Computed values

- N₂H₄ adsorbed on Rh(111) with an F precoverage of 9.9 nm⁻², supercell area of 1.01 nm²: rev-vdW-DF2 shortest N-Rh distance (adsorbate N, surface Rh) 2.10 Å, length of the longest N-H bond within the adsorbed species 1.04 Å, d(N–N) in the adsorbate 1.45 Å